GFN1-xTB (tight binding) predicts that In2Ga2N3As (Pmm2) (+1.5% biaxial strain in the (100) plane) has an E_strain of 3.388 meV per atom and an average of the two in-plane principal stresses (tension taken as positive) of 2.115 GPa.

r2SCAN+D3(BJ) predicts that Sb2Te3 (R-3m) (-2% biaxial strain in the (0001) plane) has an E_strain of 6.581 meV per atom and an average of the two in-plane principal stresses (tension taken as positive) of -1.634 GPa.

PET-MAD-S 1.6 (machine-learned potential) gives ordered Ga0.6Al0.4N (I-4m2, tetragonal) (-1% uniaxial strain along [100]) an E_strain of 1.146 meV per atom and a longitudinal stress in uniaxial tension (+) or compression (−) of -3.263 GPa.

DFT (PBE) gives GeSi2O6 (C222, orthorhombic) (-0.5% uniaxial strain along [001]) an E_strain of 0.096 meV per atom and a longitudinal stress in uniaxial tension (+) or compression (−) of -0.401 GPa.

SevenNet-0 (machine-learned potential) predicts that a 2D sheet of VSn3S8 (+1.5% biaxial strain in its plane) has an E_strain of 3.566 meV per atom and a mean in-plane stress (σxx + σyy)/2 (negative in compression) of 0.967 N/m.

SevenNet-l3i5 (machine-learned potential) gives Ga5AlN6 (Cm, monoclinic) (-1.2% biaxial strain in the (001) plane) an E_strain of 3.372 meV per atom and an average of the two in-plane principal stresses (tension taken as positive) of -3.964 GPa.

DFT (PBE) predicts that WGeSiO6 (P2) (-2% biaxial strain in the (001) plane) has an E_strain of 5.902 meV per atom and an average of the two in-plane principal stresses (tension taken as positive) of -2.686 GPa.

CHGNet 0.3.0 (machine-learned potential) predicts that MnFe2Pd4Pt5 (Pmm2, orthorhombic) (+2% uniaxial strain along [010]) has an E_strain of 0.800 meV per atom and a longitudinal stress in uniaxial tension (+) or compression (−) of 0.720 GPa.

rigid-ion Morse (force field) gives tetragonal BaTiO3 (P4mm) (+0.5% uniaxial strain along [001]) (remark: doubtful) an E_strain of 0.136 meV per atom and a longitudinal stress in uniaxial tension (+) or compression (−) of 0.643 GPa.

PET-OMat-S+D3(BJ) (machine-learned potential) predicts that B1 yttrium(III) nitride (+0.8% uniaxial strain along [110]) has an E_strain of 0.805 meV per atom and a longitudinal stress in uniaxial tension (+) or compression (−) of 2.269 GPa.

Stillinger-Weber (force field) gives 8H-ZnS (P63mc) (-3% biaxial strain in the (0001) plane) an E_strain of 17.48 meV per atom and an average of the two in-plane principal stresses (tension taken as positive) of -5.835 GPa.

SevenNet-l3i5+D3(BJ) (machine-learned potential) gives LiPS3 (C2/m, monoclinic) (+2% uniaxial strain along [010], other dimensions held) an E_strain of 0.870 meV per atom and a longitudinal stress in uniaxial tension (+) or compression (−) of 0.696 GPa.

SevenNet-0 (machine-learned potential) predicts that a 2D sheet of vanadium(IV) selenide (+1.6% biaxial strain in its plane) (remark: not the ground state) has an E_strain of 2.234 meV per atom and a mean in-plane stress (σxx + σyy)/2 (negative in compression) of 0.679 N/m.

PET-OMAD-S (machine-learned potential) gives TiSnS4 (I-4, tetragonal) (+3% uniaxial strain along [001], other dimensions held) an E_strain of 2.274 meV per atom and a longitudinal stress in uniaxial tension (+) or compression (−) of 0.947 GPa.

MACE-MPA-0 (machine-learned potential) predicts that Hf3SiO8 (C2/m, monoclinic) (+2% biaxial strain in the (010) plane, other dimensions held) has an E_strain of 11.15 meV per atom and an average of the two in-plane principal stresses (tension taken as positive) of 7.452 GPa.

SevenNet-0 (machine-learned potential) predicts that Tl2TeCl6 (Fm-3m, cubic) (+0.75% biaxial strain in the (001) plane) has an E_strain of 0.144 meV per atom and an average of the two in-plane principal stresses (tension taken as positive) of 0.097 GPa.

MEAM (force field) gives C14 NbFe2 (-4.5% biaxial strain in the (0001) plane, other dimensions held) an E_strain of 84.62 meV per atom and an average of the two in-plane principal stresses (tension taken as positive) of -24.76 GPa.

PET-OMat-S (machine-learned potential) predicts that B2Nb2SO7 (Cm, monoclinic) (-3% biaxial strain in the (010) plane) has an E_strain of 26.58 meV per atom and an average of the two in-plane principal stresses (tension taken as positive) of -14.37 GPa.

MACE-MPA-0+D3(BJ) (machine-learned potential) gives ordered MgS0.5Se0.5 (P-4m2, tetragonal) (-2% biaxial strain in the (001) plane) an E_strain of 3.006 meV per atom and an average of the two in-plane principal stresses (tension taken as positive) of -1.026 GPa.

PET-OMAD-S (machine-learned potential) predicts that ditantalum pentoxide (Pmmn, orthorhombic) (+1% biaxial strain in the (001) plane, other dimensions held) (remark: doubtful) has an E_strain of 4.762 meV per atom and an average of the two in-plane principal stresses (tension taken as positive) of 5.394 GPa.

DFT-LDA gives ordered ZnS0.5Se0.5 (P-4m2, tetragonal) (+2% biaxial strain in the (001) plane) an E_strain of 4.120 meV per atom and an average of the two in-plane principal stresses (tension taken as positive) of 1.772 GPa.

PET-OMat-S (machine-learned potential) predicts that D022-TiGa3 (-3% uniaxial strain along [110]) has an E_strain of 9.948 meV per atom and a longitudinal stress in uniaxial tension (+) or compression (−) of -7.194 GPa.

DFT (PBEsol) gives ordered AlP0.2As0.8 (I-4, tetragonal) (-1.5% biaxial strain in the (001) plane) an E_strain of 3.667 meV per atom and an average of the two in-plane principal stresses (tension taken as positive) of -1.743 GPa.

MACE-MPA-0 (machine-learned potential) gives KFeSSe (Cc, monoclinic) (+3.6% biaxial strain in the (001) plane) (remark: not the ground state) an E_strain of 5.819 meV per atom and an average of the two in-plane principal stresses (tension taken as positive) of 0.867 GPa.